AlN(10-10) with 1 ML NH2 atop surface Al and 1 ML H atop surface N (one per site), band of the rock of CH3 bonded to N (mixed with the Hf-N stretch of N bonded to two C and Hf; the 3rd highest in wavenumber of 3 such; one mode per cell) at the reacting site after the step N-H* + Hf(NMe2)4 → N-Hf(NMe2)3* + HNMe2, 0.9 nm² surface cell | r²SCAN+rVV10 (remark: noisy force constants; the product may have lower forms) | relative contribution of the named vibration to the band 41 %
gas-phase reaction GeCl3(NHtBu) → GeCl3 + NHtBu | a collision-limit estimate on CCSD(T)//PBE0-D3(BJ) (remark: not checked against measurements) | common logarithm of an upper bound on the high-pressure-limit rate constant in s⁻¹ at 200 °C -17.6 | common logarithm of an upper bound on the high-pressure-limit rate constant in s⁻¹ at 300 °C -11.0 | common logarithm of an upper bound on the high-pressure-limit rate constant in s⁻¹ at 400 °C -6.4
the gas-phase dissociative ionization e⁻ + SF3Cl → SF2Cl⁺ + F + 2 e⁻ | r²SCAN-D4//ωB97X-D3(BJ) (remark: not checked against measurements) | thermochemical threshold at 0 K 11.97 eV
the gas-phase dissociation SiCl2(OH)⁺ → SiCl2 + OH⁺ | ωB97M-V//ωB97X-D3(BJ) (remark: not checked against measurements) | ΔE of dissociation at 0 K 8.98 eV